{"formula": "Ge₇Se₃", "sg": "Amm2", "xc": "r²SCAN+rVV10", "net magnetic moment [μB per atom]": 0.00}
{"formula": "BiVO₃", "sg": "R3c", "xc": "HSE06 hybrid DFT", "theoretical least direct gap [eV]": 2.30}
{"formula": "Mg₇Hg₆ReTe₁₄", "sg": "R3", "xc": "r²SCAN+rVV10", "bulk modulus [GPa]": 41}
{"formula": "BeAl₂Ge₂O₈", "sg": "I4₁/acd", "xc": "r2SCAN meta-GGA", "volume [Å³ per atom]": 9.3}